## bare (0001)-oriented cobalt surface, surface Co atom (bonded to 9 Co, and to Si and I of the adsorbate; 0.1 Å above the adsorbate-free surface's top heavy atom; one of 2 alike) beside reacted SiI4 (split into Si (on Co) and 4 × I (on Co)), adsorbed at an areal density of 1.19/nm²
PBEsol ΔSCF on r2SCAN+rVV10 geometries results
remark: its lab check passed, but had no case like this; other products may be lower; about the mean of a spin-split line
Co 2p3/2 binding energy shift relative to the substrate peak: -0.18 eV

## CH2CH2OH on the dmpd-covered Ru(0001) surface (1.3 dmpd nm⁻²), 1.59 nm² cell, dmpd: 2,4-dimethylpentadienyl
rev-vdW-DF2 results
remark: this method missed its lab check on clean surfaces
formation energy E_f with respect to gaseous CH4, H2O and H2: 1.36 eV

## bare, unpassivated NiSi(010) (space group No. 62, Pnma setting, b shortest), Co atom (bonded to 5 C and Co) of intact adsorbed dicobalt hexacarbonyl tert-butylacetylene, adsorbed at an areal density of 0.44/nm²
r2SCAN ΔSCF on r2SCAN+rVV10 geometries results
remark: not checked against measurements; the thin slab distorts; the surface is metastable, as it has a lower form; partly dissociated, with a bond stretched by over 18%; a bond of the surface opens; less sure for a transition metal in a compound
core-level Co 2p3/2 binding-energy shift (relative to Co bonded to 5 C and Co in gaseous CCTBA, after adding the adsorbate-free surface's work function): -2.78 eV
initial-state part of the Co 2p3/2 shift (relative to Co bonded to 5 C and Co in gaseous CCTBA, after adding the adsorbate-free surface's work function): -0.67 eV
final-state (screening) part of the Co 2p3/2 shift (relative to Co bonded to 5 C and Co in gaseous CCTBA, after adding the adsorbate-free surface's work function): -2.11 eV

## outward diffusion of C at the Si-terminated ZrSi2(021) surface, axes c < a < b, 1.6 C atoms/nm², from its most stable site 2.58 to 5.16 Å deep to that up to 2.58 Å deep
rev-vdW-DF2 results
remark: not checked against measurements
overall activation energy (no ZPE): 0.84 eV
ZPE-corrected barrier minus uncorrected barrier: -0.04 eV
attempt frequency at 300 °C: 9.9e+12 s⁻¹

## 3-atom Sb cluster on bare Ta-terminated θ-TaN(0001), lowest-lying isomer found, unreacted with the support
RPBE results
remark: the same calculation in r2SCAN+rVV10 missed its lab check
energy gain per atom on clustering of isolated adatoms (positive if clustering is favorable): -0.15 eV
average binding energy per atom of the supported cluster, free-atom reference (positive = bound): 4.24 eV

## SiCH3 adsorbate on a Si/Ti-terminated (131) slab of C54-type TiSi2 (bulk axes a < b < c)
rev-vdW-DF2 results
remark: this method missed its lab check
formation energy E_f with respect to gaseous CH4, SiH4 and H2: -0.79 eV

## beta-Si3N4 [P63/m], Ti–C defect pair (Ti_Si–C_Si), net magnetization 0 μB (q = 0), 1 μB (q = -1), metastable geometry for q = 0
r²SCAN results
remark: such values missed their lab check
spectral width of the emission at T = 0 K (e⁻ capture, initial q = 0): 0.47 eV
emission FWHM at 0 K for hole capture in charge state -1: 0.54 eV

## substitutional gold on an copper site in a-Cu50Zr50, mean of the per-site values
r²SCAN results
remark: not checked against measurements; a learned potential made the glass; some hops end in hardly any well; sites were chosen for an easy hop of the host's atom
barrier to jump into a neighbouring Cu vacancy: 0.85 eV

## a shorted capacitor of polar (Pca21) Hf0.5Zr0.5O2 (001) between Mo(110) electrodes, 8 cation planes thick, ordered alloy, bcc Mo strained to fit the film, single domain, polarization counted from cubic fluorite, with Sn in place of all the outermost cations at its top interface, polarized away from the top interface, at the interface that the polarization points toward
r2SCAN+rVV10 results
remark: not checked against measurements; an interface reacted; the film reconstructed here
d_int (last cation plane of the film to first plane of the electrode): 2.61 Å
buckling of the first electrode layer: 0.29 Å
Bader charge per unit area of the electrode half nearer the interface: 0.55 e/nm²
avg. Bader charge, outermost film O: -1.26 e
z(outermost O) − z(outermost cations) in the film (z pointing outward): 1.08 Å

## elementary step CCCHO* + * → CCCO* + H* on Rh(100)
RPBE//rev-vdW-DF2 results
remark: not checked against measurements
reaction energy for separately adsorbed reactants and products: -0.15 eV

## Sb-site-doped InSb (F-43m) with 9.0×10²⁰ C atoms per cm³ (6.25% of that sublattice), neutral dopant repeated periodically, cell clamped at the dopant-free r2SCAN+rVV10 lattice, SO coupling ignored
HSE06 on r2SCAN geometries results
remark: not checked against measurements
EV − EF (undoped host with the same number of holes in jellium): 0.316 eV

## transition state of the gas-phase oxidative addition Rh(C2H4)2(acac) + CH3OH → RhH(C2H4)2(CH3O)(acac), singlet path; acac: acetylacetonate
ωB97X-D3(BJ) results
bond-breaking O···H distance: 1.50 Å
O-H Mayer bond order (breaking bond): 0.28
bond-forming Rh···O distance: 2.07 Å
Mayer bond order of the forming Rh-O bond: 0.51
bond-forming Rh···H distance: 1.55 Å
Mayer bond order of the forming Rh-H bond: 0.64